Calculated properties

compound & system & method & remark & ²⁹Si a_iso [MHz] & ²⁹Si anisotropic HFCC A_aniso (A∥ = A_iso + 2A_aniso) [MHz] \\
\hline
diamond cubic silicon & vanadium at an interstitial site, charge +2, spin 3/2, about Td symmetry, nucleus: Si with 4 Si at 2.34 to 2.35 Å, 4.82 Å from the atom with the most spin, mean of 4 alike & HSE06 hybrid DFT & the isotropic part lacks core polarization & -7.27 & -0.87 \\